{"formula": "MnZnCr4S8", "sg": "I-4m2, tetragonal", "xc": "PBEsol+DMFT", "maximum PM-phase persistent d-shell moment [Bohr magnetons]": 4.694, "max. d-shell μ_inst [Bohr magnetons]": 4.729}